Computed values

Al [Fm-3m], complex of substitutional Mn_Al with off-centre F_Al, 108-site supercell, pair separation 3.41 Å, lattice-site separation 3.99 Å, 2 common host neighbors, F coordinated by 3 Al by DFT-r2SCAN => magnetic moment of Mn 3.25 μB, magnetic moment of F 0.01 μB
TiAlN2 [I41/amd], diffusion of interstitial manganese, chemically ordered alloy by RPBE on r2SCAN geometries => magnetic moment of Mn (at the transition state) 1.20 μB
GaP [F-43m], substitutional Mn solute on the Ga site at a coherent (111) twin boundary, rotation twin, q = -1 by DFT-r2SCAN => magnetic moment of Mn (on the site nearest the fault plane) 4.26 μB, magnetic moment of Mn (far from the fault) 4.26 μB
Cu [Fm-3m], manganese impurity atom on the (100) facet, (9 -1 1) vicinal slab, no reconstruction, steps ∥ [011], terraces 11.4 Å across, 1 Mn/7.6 Å of step, Mn-for-Cu substitution in the surface layer at the step foot by r2SCAN+rVV10 on rescaled PBEsol geometries => magnetic moment of Mn 4.1 μB
TiC [Fm-3m], Mn migration by the interstitial mechanism by PBEsol on r2SCAN geometries => magnetic moment of Mn (in the lowest state) 0.75 μB
Al3Sc [Pm-3m], manganese replacing aluminum (Mn_Al) by PBEsol on r2SCAN geometries => magnetic moment of Mn 2.68 μB
InN [P63mc], Mn solute atom at an In lattice site near the I1 SF on (0001), q = -1 by DFT-r2SCAN (remark: the charge may not stay on the guest) => magnetic moment of Mn (on the site nearest the fault plane) 4.17 μB, magnetic moment of Mn (far from the fault) 4.18 μB
AlAs [F-43m], Mn substituting for Al at the (110) antiphase boundary, after in-plane rigid-body translation from the ideal configuration, in the -1 charge state by DFT-r2SCAN => magnetic moment of Mn (on the site nearest the fault plane) 4.34 μB, magnetic moment of Mn (far from the fault) 4.39 μB
GaSb [F-43m], manganese replacing gallium at the intrinsic stacking fault on the (111) plane, q = -1 by DFT-r2SCAN => magnetic moment of Mn (on the site nearest the fault plane) 4.42 μB, magnetic moment of Mn (far from the fault) 4.41 μB
GaN [P63mc], Mn on Ga's site at the I1 stacking fault on (0001), charge -1 by DFT-r2SCAN => magnetic moment of Mn (on the site nearest the fault plane) 4.31 μB, magnetic moment of Mn (far from the fault) 4.32 μB
Ti2N [P42/mnm], manganese replacing titanium (Mn_Ti) by PBEsol on r2SCAN geometries => magnetic moment of Mn 1.68 μB